[r2SCAN+U] monoclinic CoCuFeNiO4 in No. 6 (remark: the magnetic order is undecided): magnetization M = 0.38 μB/atom
[r2SCAN+U+rVV10] monoclinic CrF7Re in No. 4 (remark: the magnetic order is undecided): magnetization M = 0.33 μB/atom
[r2SCAN] orthorhombic BaBeI6Na2 in No. 36: magnetization M = 0.00 μB/atom
[r2SCAN] orthorhombic CS5SrZr3 in No. 36: magnetization M = 0.00 μB/atom